Computed values

Formula, Space group, System, Functional, Remark, Result, measured
V₆Fe₇, R3̄m, -, r2SCAN with spin–orbit coupling, -, MAE/V 0.74 MJ/m³; magnetic anisotropy energy (MAE) 0.068 meV per magnetic atom; magnetocrystalline anisotropy field μ₀H_A 3.2 T; magnetic hardness parameter κ 1.67; BH_max limit 67 kJ/m³, -
YMg₆Cu₆, Immm, -, r²SCAN, -, number of interstitial electrons per formula unit 0.09, -
SrAu2ZnGa2, P-3m1, -, r²SCAN, -, electric field gradient Vzz at Au 10.0 ×10²¹ V/m²; Au-site field-gradient asymmetry parameter 0.00, -
VCo₃Ni₁₂, P4/mmm, -, r²SCAN, -, mean atoms-in-molecules (AIM) charge on V 1.16 e; mean atoms-in-molecules (AIM) charge on Co 0.25 e; mean atoms-in-molecules (AIM) charge on Ni -0.16 e, -
2H-MoS2, P63/mmc, Li on Mo's site, r2SCAN+rVV10 with HSE06 band edges, -, (-2/-3) CTL above the VBM 1.43 eV; (-2/-3) CTL below the CBM 0.04 eV, -
hcp Tm, P63/mmc, -, HSE06+D3, -, lattice parameter along the a axis 3.481 Å; unit-cell parameter c 5.591 Å, "a = 3.537, c = 5.558 Å (hexagonal)"
zircon-type scandium vanadate, I4₁/amd, "Mo substitutional on vanadium, growth conditions most conducive to defect formation", r2SCAN with HSE06 band edges, further charges may be stable, formation energy with the Fermi level at midgap -0.53 eV, -
Tl₂CrCl₃F, Cmmm, -, r2SCAN+U+rVV10, -, hole effective mass along the a axis 1.7 m_0; mh* along b 9.5 m_0, -